intermetallic NiPt₂ (#14)
functional: r²SCAN
shortest Ni–Pt bond length: 2.58 angstrom

Cs₂PuBr₄F₂ (#12)
functional: r2SCAN+rVV10
shortest Pu–F bond length: 2.08 angstrom
shortest Pu–Br bond length: 2.79 angstrom
shortest Cs–F bond length: 3.02 angstrom

Tc2Cl8F (C2/m)
functional: r2SCAN+rVV10
shortest Tc–F bond length: 2.02 angstrom
shortest Tc–Cl bond length: 2.22 angstrom

sodium magnesium arsenide (NaMg₄As₃) (#166)
functional: r²SCAN
shortest Mg–As bond length: 2.56 angstrom
shortest Na–As bond length: 3.16 angstrom